Calculated properties

Task: estimate the HSEsol result for Mg₂CdZn₂Se₅ (Imm2, no. 44).
Answer: calculated least direct gap 2.36 eV, calculated band gap with spin-orbit coupling 2.28 eV, density 4.60 g/cm³ and energy above competing phases 22 meV/atom

Q: What does HSE06+D3 give for HgCdTeSe (R3m, no. 160)?
A: The calculated least direct gap is 0.48 eV, the calculated band gap with spin-orbit coupling is 0.18 eV, the density is 7.05 g/cm³ and the energy above competing phases is 39 meV/atom.

Task: estimate the HSE06 result for KNaCaTaAs3 (Pnma).
Answer: calculated least direct gap 1.67 eV

Task: estimate the HSE06 result for NaSr₄SnSe₂S₂ (P2/c, no. 13).
Answer: calculated least direct gap 1.90 eV and calculated band gap with spin-orbit coupling 1.88 eV